When Ge diffusion by exchange with a vacancy in dimolybdenum carbide (Mo₂C) (#60) (on Mo's site, paired with a vacancy of Mo, axes a < c < b) is calculated with r²SCAN, the QTAIM charge of Ge in the ground-state configuration is 0.33 e, the μ(Ge) in the lowest-energy state is 0 μB, the defect-induced volume change upon relaxation, lowest-energy state is -1.8 Å3, the d_min(Ge-C) in the lowest-energy configuration is 2.02 angstrom and the d_min(Ge-Mo) in the lowest-energy configuration is 2.47 angstrom.

When Ge on W's site in amorphous W39Si23N38 (mean over sites) is calculated with r²SCAN (remark: a learned potential made the glass), the Bader charge of Ge is 0.22 e, the QTAIM atomic volume of Ge is 15.0 Å3, the Ge magmom is 0 μB and the shortest interatomic distance from Ge is 2.07 angstrom.

We ran r²SCAN on Ge_Mo substitutional defect in amorphous Mo₂C (mean over sites) (remark: a learned potential made the glass) and found that its Bader charge of Ge is -0.42 e, its QTAIM atomic volume of Ge is 15.6 Å3, its Ge magmom is 0 μB and its shortest interatomic distance from Ge is 2.54 angstrom.

We ran r²SCAN on decohesion at a (111) layer of germanium atoms substituting for silicon in cobalt disilicide (CoSi₂) (#225) (fluorite-type structure, 2.05 Ge per nm² or 1 per 4 primitive cells of the plane, neutral cell, cut between atomic planes 1.53 Å apart, with Si outermost on both sides, with Ge in the crystal before cleaving) and found that its Bader charge on Ge is 0.22 e, its shortest germanium-cobalt distance is 2.332 angstrom and its length increase ΔL perpendicular to the sheet is 0.00 angstrom.

We ran r²SCAN on Ge migration by the vacancy mechanism in MoC (P-6m2) (on C's site, paired with a vacancy of C) and found that its Bader atomic charge of germanium in the transition-state configuration is -0.07 e, its Ge magnetic moment at the saddle point is 0 μB, its relaxation volume ΔV_rel at the transition state is 12.7 Å3, its minimum Ge-C distance at the transition state is 2.02 angstrom and its minimum Ge-Mo distance at the transition state is 2.30 angstrom.

We ran r²SCAN on a vacancy–F defect pair (VGe–FO) in alpha-quartz germania (#152) (charge -3) and found that its net atomic charge from Bader analysis for one Ge atom 4.4 Å from the center of the defect is 2.50 e, its net atomic charge from Bader analysis for one Ge atom 4.5 Å from the center of the defect is 2.49 e, its net atomic charge from Bader analysis for one O atom 4.5 Å from the center of the defect is -1.23 e, its net atomic charge from Bader analysis for one O atom 4.6 Å from the center of the defect is -1.24 e, its O Bader charge (mean of 3 atoms, 4.8 Å from defect centre) is -1.27 e and its net atomic charge from Bader analysis for one O atom 5.0 Å from the center of the defect is -1.28 e.

When Ge migration by the vacancy mechanism in RhSi (Pnma) (on Si's site, paired with a vacancy of Si, axes b < a < c) is calculated with r²SCAN, the Bader atomic charge of germanium in the transition-state configuration is 0.37 e, the Ge magnetic moment at the saddle point is 0 μB, the relaxation volume ΔV_rel at the transition state is -0.4 Å3, the minimum Ge-Rh distance at the transition state is 2.29 angstrom and the minimum Ge-Si distance at the transition state is 2.53 angstrom.

When a surface Ge atom (bonded to 3 Ge, and to N of the adsorbate; 1.8 Å below the adsorbate-free surface's top heavy atom) beside reacted Hf(NMe2)4 (turned into C8H24ClHfN4 (with Cl from the slab, on Ge)) on Cl-terminated Ge(100)-(2×1) (one Cl per dimer atom) (coverage 0.78 per nm²) is calculated with r²SCAN on r²SCAN+rVV10 geometries (remark: other products may be lower; less sure, as electrons probably drifted into a level that the hole pulls down), the Bader charge on core-ionised Ge, counting the hole's positive charge is 0.30 e.

We ran r²SCAN on r²SCAN+rVV10 geometries on a surface Ge atom (bonded to H and 2 Ge, and to Zn of the adsorbate; 1.4 Å below the adsorbate-free surface's top heavy atom) beside reacted ZnEt2 (split into C2H5Zn (on Ge and O) and C2H5 (on Si)) on Si₀.₅Ge₀.₅(100) with Si–OH and Ge–H on every dimer, alternating sides along the dimer row (coverage 0.82 per nm²) (remark: one random arrangement of the alloy; other products may be lower) and found that its ground-state q_Bader(Ge) is 0.15 e and its Bader charge on core-ionised Ge, counting the hole's positive charge is -0.07 e.

When a Hf–Ge defect pair (HfAl–GeAl) in α-aluminum oxide (#167) (charge -2, atom: Ge with 3 O at 2.04 Å and 1 Al at 2.46 Å, part of the defect) is calculated with r²SCAN, the Ge Bader charge q (ground state) is 0.23 e.

When a Ge-for-Al substitution (GeAl) in Ti₂AlN (#194) is calculated with r²SCAN, the Bader charge on Ge is -1.51 e, the μ(Ge) is 0 μB, the trace of the relaxation volume tensor is -2.3 Å3, the shortest germanium-titanium distance is 2.79 angstrom and the shortest germanium-aluminum distance is 3.02 angstrom.